Simulation summary

When GeSi4C (space group Imm2) is calculated with SevenNet-0 (machine-learned potential) (remark: doubtful: it relaxed to a cell whose proportions differ from the given one's by over 8%), the bulk modulus is 100 GPa. We ran PET-OMat-S (machine-learned potential) on Ge2SnN4 (space group R3m) and found that its bulk modulus is 186 GPa. We ran SevenNet-0 (machine-learned potential) on Sc₂TiSiO₇ (space group Cm) and found that its bulk modulus is 134 GPa. We ran DFT (PBE) on Hf2SnGeO8 (space group Immm) and found that its bulk modulus is 196 GPa.